Calculated properties

HSE06 hybrid DFT predicts that tetragonal Y4ZnAl3 in P4/mmm, no. 123 has an electronic density of states near the Fermi level (within about 0.2 eV) of 0.353 states/eV per atom.
AM05 predicts that monoclinic Ni2CuZn in C2/m, no. 12 (on the lattice of Ir2CuZn) has an electronic density of states near the Fermi level (within about 0.2 eV) of 0.884 states/eV per atom, a ⟨vF⟩ of 3.369 10⁵ m/s and a largest on-site spin moment of 0.000 Bohr magnetons.
DFT (PBEsol) gives TiNbNi2Zn2 in P-3m1 (+1% uniaxial strain along [1-100]) an electronic density of states near the Fermi level (within about 0.2 eV) of 0.433 states/eV per atom, an E_strain of 0.942 meV per atom and a tension-positive uniaxial stress of 2.352 GPa.
TM predicts that tetragonal Fr2ZnF5 in P4/mmm, no. 123 (remark: doubtful: the average over energy may be far from the value at the Fermi level itself, and can even change the other way) has an electronic density of states near the Fermi level (within about 0.2 eV) of 0.891 states/eV per atom.
r2SCAN meta-GGA gives TiPtAl in P63/mmc (-1.2% uniaxial strain along [11-20]) an electronic density of states near the Fermi level (within about 0.2 eV) of 0.627 states/eV per atom, an E_strain of 1.478 meV per atom and a tension-positive uniaxial stress of -2.749 GPa.
DFT (PBEsol) gives IrNiCu in P3m1 an electronic density of states near the Fermi level (within about 0.2 eV) of 1.206 states/eV per atom, a ⟨vF⟩ of 2.751 10⁵ m/s, a spin polarization near the Fermi level of -13.65 %, a Voigt–Reuss–Hill shear modulus of 113.0 GPa, an aggregate Young's modulus Y (VRH) of 294.2 GPa and a single-crystal elastic constant C11 of 458.9 GPa.
r²SCAN+rVV10+SOC predicts that rhombohedral MgCd2Sn2Se5 in R3m, no. 160 has an electronic density of states near the Fermi level (within about 0.2 eV) of 0.025 states/eV per atom.
DFT (PBEsol) predicts that LaCuSi3 in I4mm has an electronic density of states near the Fermi level (within about 0.2 eV) of 0.414 states/eV per atom.
MS2 predicts that cubic Cr3Ge in Pm-3n, no. 223 has an electronic density of states near the Fermi level (within about 0.2 eV) of 0.735 states/eV per atom.
MS1 predicts that tetragonal TaNbMo3 in I4mm, no. 107 has an electronic density of states near the Fermi level (within about 0.2 eV) of 0.522 states/eV per atom.
OFR2 gives rhombohedral ordered Ga0.8Al0.2P0.2Sb0.8 in R3m, no. 160 an electronic density of states near the Fermi level (within about 0.2 eV) of 0.035 states/eV per atom.
r²SCAN+SOC predicts that monoclinic Sc2VC2 in C2/c, no. 15 has an electronic density of states near the Fermi level (within about 0.2 eV) of 0.473 states/eV per atom.
r²SCAN+SOC predicts that trigonal In2GaAs2Sb in P-3m1, no. 164 (+2.25% shear strain between [0001] and [1-100]) has an electronic density of states near the Fermi level (within about 0.2 eV) of 0.426 states/eV per atom, an E_strain of 1.298 meV per atom and a shear stress component of 0.833 GPa.
r2SCAN meta-GGA predicts that Zr5Li in P4/mmm has an electronic density of states near the Fermi level (within about 0.2 eV) of 1.099 states/eV per atom.
HSE06 hybrid DFT gives hexagonal SnCuP in P-62m, no. 189 an electronic density of states near the Fermi level (within about 0.2 eV) of 0.108 states/eV per atom.
N12 gives orthorhombic In4BSb5 in Imm2, no. 44 an electronic density of states near the Fermi level (within about 0.2 eV) of 0.050 states/eV per atom.